DFT results

| compound | symmetry | system | theory | remark | result |
|---|---|---|---|---|---|
| BP | F-43m | 30° Shockley partials, Burgers vector 1/6⟨112⟩, line along ⟨110⟩, glide plane (111), core structure: glide set, with its core atoms paired along the line, dipole array with cores 15 Å apart | HSE06 on r2SCAN geometries | this method missed its lab check | highest occupied electronic state of the two cores, referenced to the bulk valence band edge (bulk Eg = 1.96 eV) 0.16 eV; lowest unoccupied level relative to the bulk VBM (over both cores, bulk band gap 1.96 eV) 1.69 eV |
| ZnO | P63mc | perfect basal screw dislocation, Burgers vector 1/3⟨11-20⟩, line along ⟨11-20⟩, core structure: shuffle set, in the middle of a six-membered ring, dipole array with cores 16 Å apart | HSE06 on r2SCAN geometries | this method missed its lab check | HOMO position above bulk Ev, bulk bandgap 2.54 eV 0.02 eV; LUMO energy above the bulk valence-band edge, with a bulk bandgap of 2.54 eV 2.46 eV |
| GaAs | F-43m | non-dissociated screw dislocation, Burgers vector 1/2⟨110⟩, line along ⟨110⟩, core structure: shuffle set, in the middle of a six-membered ring, dipole array with cores 20 Å apart | dielectric-dependent r2SCAN hybrid on r2SCAN geometries | the same calculation in HSE06 missed its lab check | HOMO position above bulk Ev, bulk bandgap 1.37 eV 0.18 eV; LUMO energy above the bulk valence-band edge, with a bulk bandgap of 1.37 eV 1.07 eV |
| AlN | P6_3mc | perfect a-type screw dislocation in the basal plane, Burgers vector 1/3⟨11-20⟩, line along ⟨11-20⟩, core structure: shuffle set, in the middle of a six-membered ring, dipole array with cores 15 Å apart | HSE06 on r2SCAN geometries | this method missed its lab check | HOMO position above bulk Ev, bulk bandgap 5.59 eV 0.27 eV; LUMO energy above the bulk valence-band edge, with a bulk bandgap of 5.59 eV 5.28 eV |
| C | Fd-3m | Frank partial bounding an intrinsic stacking fault, partial with b = 1/3⟨111⟩ bounding a (111) stacking fault, ξ ∥ ⟨110⟩, lowest-energy core of those found, dipole supercell with cores 11 Å apart | dielectric-dependent r2SCAN hybrid on r2SCAN geometries | the same calculation in HSE06 missed its lab check | HOMO position above bulk Ev, bulk bandgap 5.59 eV -0.06 eV; LUMO energy above the bulk valence-band edge, with a bulk bandgap of 5.59 eV 4.51 eV |
| Si | Fd-3m | perfect 60° dislocation, Burgers vector 1/2⟨110⟩, line along ⟨110⟩, glide plane (111), core structure: glide set, with a 5/7 ring and its core atoms paired along the line, dipole array with cores 18 Å apart | dielectric-dependent r2SCAN hybrid on r2SCAN geometries | the same calculation in HSE06 missed its lab check | HOMO position above bulk Ev, bulk bandgap 1.14 eV 0.22 eV; LUMO energy above the bulk valence-band edge, with a bulk bandgap of 1.14 eV 0.70 eV |
| ZnSe | F-43m | 30° Shockley partials, 1/6⟨112⟩(111) slip system, line along ⟨110⟩, most stable core structure found, dipole array with a core–core distance of 19 Å | HSE06 on r2SCAN geometries | this method missed its lab check | highest occupied electronic state of the two cores, referenced to the bulk valence band edge (bulk Eg = 2.42 eV) 0.62 eV; lowest unoccupied level relative to the bulk VBM (over both cores, bulk band gap 2.42 eV) 2.31 eV |
| BAs | F-43m | 90° Shockley partials, Burgers vector 1/6⟨112⟩, line along ⟨110⟩, glide plane (111), core structure: glide set, with the single-period reconstruction, dipole array with cores 16 Å apart | DFT-r2SCAN | the same calculation in HSE06 missed its lab check; the cell has little or no gap, so it may not be converged; bands overlap or are partly filled | highest occupied electronic state of the two cores, referenced to the bulk valence band edge (bulk Eg = 1.4 eV) 0.07 eV; lowest unoccupied level relative to the bulk VBM (over both cores, bulk band gap 1.4 eV) 0.06 eV |
| ZnTe | F-43m | non-dissociated screw dislocation, slip vector 1/2⟨110⟩, dislocation line ∥ ⟨110⟩, minimum-energy core of those found, 21 Å between the two cores of the dipole | DFT-r2SCAN | the same calculation in HSE06 missed its lab check | HOMO position above bulk Ev, bulk bandgap 1.8 eV 0.12 eV; LUMO energy above the bulk valence-band edge, with a bulk bandgap of 1.8 eV 1.68 eV |
| CdTe | F-43m | 90° Lomer dislocation, 1/2⟨110⟩(001) slip system, line along ⟨110⟩, most stable core structure found, dipole array with a core–core distance of 23 Å | dielectric-dependent r2SCAN hybrid on r2SCAN geometries | the same calculation in HSE06 missed its lab check; the cell has little or no gap, so it may not be converged; the crystal between the cell's cores is strongly sheared | highest occupied electronic state of the two cores, referenced to the bulk valence band edge (bulk Eg = 1.82 eV) 0.91 eV; lowest unoccupied level relative to the bulk VBM (over both cores, bulk band gap 1.82 eV) 1.54 eV |